Task: estimate the one-shot HSE06 on r2SCAN+rVV10 orbitals and geometries result for a freestanding (101)-oriented rutile TiO2 (P42/mnm) film 6 cation layers thick (2×1 cell, with 2 × (O replaced by 2 F) on each face per 50 Å² cell) (remark: not checked against measurements; one-shot gaps come out too wide in this compound; the k-mesh can miss a band edge).
Answer: E_ea relative to the bulk conduction-band edge (mean of both sides) 5.06 eV